Simulation summary

Q: What does r²SCAN give for BaAl$_{2}$S$_{4}$ in Fddd, No. 70?
A: The density ρ is 2.97 g/cm^3, the decomposition energy ΔE$_{d}$ (compound minus competing phases) is -44 meV/atom and the cohesive energy is 4.74 eV atom⁻¹.

Task: estimate the r²SCAN result for CaMgBi2 in P4/nmm.
Answer: formation energy -0.64 eV atom⁻¹

Task: estimate the r²SCAN+rVV10 result for KPdBi in Cmcm, No. 63.
Answer: formation energy -0.42 eV atom⁻¹

Q: What does r²SCAN+U, at 0 K, by one route give for LiNbO3-type FeInO$_{3}$?
A: The spontaneous polarization is 91.0 μC cm⁻².